Calculated properties

tetragonal Cd1 Pb4 Te5 (space group I4/mmm) by PET-OMAD-S (machine-learned potential) => formation energy from the elements -0.3 eV atom⁻¹
orthorhombic Hg1 Mg1 Te2 (space group Amm2) by LDA => formation energy from the elements -0.5 eV atom⁻¹
monoclinic Hg1 Pb5 Se6 (space group C2/m) by vdW-DF (remark: doubtful: it includes the strain energy of another functional's geometry) => formation energy from the elements -0.5 eV atom⁻¹
trigonal Hf1 S3 Te1 V1 (space group P3m1) by rev-vdW-DF2 => formation energy from the elements -1.2 eV atom⁻¹
Al8As3Sb5 (space group R3m), R3m order with 38% unlike pairs by r²SCAN => formation energy from the elements -0.4 eV atom⁻¹
tetragonal Ca1 Co1 Ga6 (space group P4/mmm) by PBEsol => formation energy from the elements -0.3 eV atom⁻¹
rhombohedral Co4 Ga2 Ni1 Ru1 (space group R-3m) by PBEsol => formation energy from the elements -0.1 eV atom⁻¹
trigonal As1 Cs1 O2 (space group P3121) by SevenNet-0 (machine-learned potential) => formation energy from the elements -1.4 eV atom⁻¹